## intermetallic CaNbIr (P4/nmm), Ir-193 Moessbauer spectrometry
r²SCAN results
iridium quadrupole splitting Δ: -2.18 mm/s
iridium electric field gradient (V_zz): -14.1 ×10²¹ V/m²
iridium electric field gradient (EFG) asymmetry parameter: 0.00

## silver gold antimonide Ag₂Au₄Sb (I4/mmm), Au-197 Moessbauer spectrometry
r²SCAN results
gold quadrupole splitting Δ: 0.71 mm/s
gold electric field gradient (V_zz): 6.31 ×10²¹ V/m²
gold electric field gradient (EFG) asymmetry parameter: 0.64

## intermetallic NiIrZn₂ (P4/mmm), Ir-193 Moessbauer spectrometry
r²SCAN results
iridium quadrupole splitting Δ: -0.23 mm/s
iridium electric field gradient (V_zz): -1.50 ×10²¹ V/m²
iridium electric field gradient (EFG) asymmetry parameter: 0.00

## gold niobium telluride AuNb₂Te₄ (P3m1), Au-197 Moessbauer spectrometry
r2SCAN+rVV10 results
gold quadrupole splitting Δ: -1.84 mm/s
gold electric field gradient (V_zz): -17.4 ×10²¹ V/m²
gold electric field gradient (EFG) asymmetry parameter: 0.00

## calcium gold sulfide CaAu₂S₂ (I4₁/amd), Au-197 Moessbauer spectrometry
r²SCAN results
gold quadrupole splitting Δ: -5.00 mm/s
gold electric field gradient (V_zz): -46.1 ×10²¹ V/m²
gold electric field gradient (EFG) asymmetry parameter: 0.36

## titanium gold carbide Ti₄AuC₃ (P6₃/mmc), Au-197 Moessbauer spectrometry
r²SCAN results
gold quadrupole splitting Δ: -3.78 mm/s
gold electric field gradient (V_zz): -35.7 ×10²¹ V/m²
gold electric field gradient (EFG) asymmetry parameter: 0.00

## rubidium thallium iridium bromide RbTl₂IrBr₆ (Pmmn), Ir-193 Moessbauer spectrometry
r2SCAN+rVV10 results
iridium quadrupole splitting Δ: 0.23 mm/s
iridium electric field gradient (V_zz): 1.50 ×10²¹ V/m²
iridium electric field gradient (EFG) asymmetry parameter: 0.13

## intermetallic YIrGa₄ (Pmma), Ir-193 Moessbauer spectrometry
r²SCAN results
iridium quadrupole splitting Δ: -1.36 mm/s
iridium electric field gradient (V_zz): -8.64 ×10²¹ V/m²
iridium electric field gradient (EFG) asymmetry parameter: 0.34

## intermetallic Pd₂AuIn₂ (Cmc2₁), Au-197 Moessbauer spectrometry
r²SCAN results
gold quadrupole splitting Δ: 1.48 mm/s
gold electric field gradient (V_zz): 13.6 ×10²¹ V/m²
gold electric field gradient (EFG) asymmetry parameter: 0.40

## lanthanum nickel iridium germanide La₂Ni₃IrGe₄ (P4mm), Ir-193 Moessbauer spectrometry
r²SCAN results
iridium quadrupole splitting Δ: -0.80 mm/s
iridium electric field gradient (V_zz): -5.20 ×10²¹ V/m²
iridium electric field gradient (EFG) asymmetry parameter: 0.00

## intermetallic La₃AgAu₂ (P4/mmm), Au-197 Moessbauer spectrometry
r²SCAN results
gold quadrupole splitting Δ: -0.15 mm/s
gold electric field gradient (V_zz): -1.40 ×10²¹ V/m²
gold electric field gradient (EFG) asymmetry parameter: 0.00

## CrRh4AuGa2 (P4/mmm), 197Au Mössbauer spectrum
r²SCAN results
gold quadrupole splitting Δ: -0.73 mm/s
gold electric field gradient (V_zz): -6.91 ×10²¹ V/m²
gold electric field gradient (EFG) asymmetry parameter: 0.00